DFT results

Compound, Case, Functional, Remark, "log10 of the rate in s⁻¹ at which a free site reacts over the barrier with the gas at 1 Torr, 25 °C", "log10 of the rate in s⁻¹ at which a free site reacts over the barrier with the gas at 1 Torr, 250 °C", "log10 of the rate in s⁻¹ at which a free site reacts over the barrier with the gas at 1 Torr, 600 °C"
"Si(100)-(2×1), with one F on each dimer atom", "etch step F2(g) → F (on a further Si and a further Si) + F (on the site's own Si), with the surface's Si-Si parted (the first reaction of F2 near the Si-Ge back bond of (*Ge)2SiF2; once the site has reacted with 1 F2; Ge in place of three of the site's Si neighbours), 1.18 nm² cell", transition-state theory on RPBE//r²SCAN+rVV10, r2SCAN+rVV10 missed its lab check on barriers; another bond may react more easily; the saddle may be that of another motion, -3.2, -0.5, 1.1